At the rev-vdW-DF2 level, a neutral tungsten vacancy (Vac_W) (site 3 of 3) in VW3Se8 (Pmm2, no. 25) (calculated in a cell of 24 atoms) (remark: doubtful) shows a total spin moment ms of the cell of 0.081 Bohr magnetons. At the TM level, lead on the yttrium site (Pb_Y) in orthorhombic LaYO3 (Pnma, no. 62) (1-in-8 replacement) shows a total spin moment ms of the cell of 0.925 Bohr magnetons and a maximum local spin moment of 0.251 Bohr magnetons. At the DFT-PBEsol level, a Zn-on-B substitution in beta-sodium tetrahydridoborate (P4₂/nmc) (1 in every 8 substituted) shows a total spin moment ms of the cell of 1 Bohr magnetons and a maximum local spin moment of 0.159 Bohr magnetons. At the r²SCAN+rVV10 level, vanadium on the silicon site in beta-Lu2Si2O7 (1-in-6 replacement) shows a total spin moment ms of the cell of 1 Bohr magnetons and a maximum local spin moment of 0.775 Bohr magnetons. According to r²SCAN+rVV10, tin on the mercury site (Sn_Hg) in stannite Cu2HgSiTe4 (I-42m, no. 121) (1-in-4 replacement) (remark: doubtful) has a total spin moment ms of the cell of 0.222 Bohr magnetons and a maximum local spin moment of 0.029 Bohr magnetons. According to mTASK, Er substituting for In in thortveitite-type In2Ge2O7 (C2/m) (1 in 6) has a total spin moment ms of the cell of 3 Bohr magnetons and a maximum local spin moment of 2.879 Bohr magnetons. According to optB88-vdW, Ag substituting for Mn (next to 4 Al and 4 Mn) in Mn2CoAl (F-43m) (12.5% Ag) (remark: doubtful: the moment doesn't fit the electron count, so bands are partly filled on this k-mesh) has a total spin moment ms of the cell of 24.37 Bohr magnetons and a maximum local spin moment of 2.892 Bohr magnetons. According to DFT (LDA), Hg substituting for Al in Al2CS (P-4m2) (1 in 16) (remark: doubtful) has a total spin moment ms of the cell of 0.000 Bohr magnetons and a maximum local spin moment of 0.000 Bohr magnetons.